Simulation summary

1. LaRhPdIn₂ (100) surface [No. 129], film thickness 9.1 Å: r2SCAN work function 3.78 eV
2. Ga₂Al₈P₄Sb₅As [No. 5]: HSE06 mean distance from As to its 4 nearest neighbours 2.470 Å, mean distance from Sb to its 4 nearest neighbours 2.618 Å